{"formula": "CsLa2CuSe4", "sg": "Cmcm", "xc": "r2SCAN+rVV10 shifted to the HSE06 gap", "computed absorption edge offset above E_g [eV]": 1.14, "E_onset (direct absorption, α = 10/μm) [eV]": 3.21, "linear absorption coefficient (direct transitions, 589 nm) [per μm]": 0.50, "ideal solar cell efficiency η (thickness L = 0.5 μm, direct absorption) [%]": 10.2}